DFT results

| compound | space group | functional | result |
|---|---|---|---|
| tetragonal Ni7GeSb2P2 | #139 | DFT (r2SCAN) | Bader volume averaged over Ni sites 11.8 Å^3; Bader volume averaged over Ge sites 12.9 Å^3; Bader volume averaged over Sb sites 21.7 Å^3; Bader volume averaged over P sites 17.4 Å^3 |
| tetragonal MgLa4 | #87 | DFT (r2SCAN) | Bader volume averaged over La sites 35.4 Å^3; Bader volume averaged over Mg sites 29.4 Å^3 |
| YZrSe3 | C2 | r²SCAN+rVV10 | Bader volume averaged over Y sites 14.9 Å^3; Bader volume averaged over Zr sites 14.2 Å^3; Bader volume averaged over Se sites 32.9 Å^3 |
| trigonal Mn4B2S6O25 | #147 | r²SCAN+U | Bader volume averaged over Mn sites 10.3 Å^3; Bader volume averaged over B sites 1.1 Å^3; Bader volume averaged over S sites 3.4 Å^3; Bader volume averaged over O sites 15.2 Å^3 |
| trigonal CaCs3Ge2Cl9 | #164 | r²SCAN+rVV10 | Bader volume averaged over Cs sites 38.0 Å^3; Bader volume averaged over Ca sites 12.6 Å^3; Bader volume averaged over Ge sites 15.6 Å^3; Bader volume averaged over Cl sites 31.9 Å^3 |
| Y2Cu4Zn5 | Immm | DFT (r2SCAN) | Bader volume averaged over Y sites 15.7 Å^3; Bader volume averaged over Cu sites 15.9 Å^3; Bader volume averaged over Zn sites 16.9 Å^3 |
| Cr2O3 | R-3c | r²SCAN+U | Bader volume averaged over Cr sites 7.7 Å^3; Bader volume averaged over O sites 11.1 Å^3 |
| monoclinic AlCa4P | #13 | DFT (r2SCAN) | Bader volume averaged over Ca sites 18.7 Å^3; Bader volume averaged over Al sites 74.5 Å^3; Bader volume averaged over P sites 51.7 Å^3 |
| orthorhombic Pd3RhSi2 | #26 | DFT (r2SCAN) | Bader volume averaged over Rh sites 16.1 Å^3; Bader volume averaged over Pd sites 15.6 Å^3; Bader volume averaged over Si sites 10.2 Å^3 |
| monoclinic CuAsTe | #12 | DFT (r2SCAN) | Bader volume averaged over Cu sites 14.1 Å^3; Bader volume averaged over As sites 26.5 Å^3; Bader volume averaged over Te sites 32.5 Å^3 |
| rhombohedral YCrB2O6 | #148 | r²SCAN+U | Bader volume averaged over Y sites 12.4 Å^3; Bader volume averaged over Cr sites 7.7 Å^3; Bader volume averaged over B sites 1.5 Å^3; Bader volume averaged over O sites 13.1 Å^3 |
| tetragonal Ca2TlCs2Cl7 | #139 | r²SCAN+rVV10 | Bader volume averaged over Cs sites 39.3 Å^3; Bader volume averaged over Tl sites 35.1 Å^3; Bader volume averaged over Ca sites 12.4 Å^3; Bader volume averaged over Cl sites 34.3 Å^3 |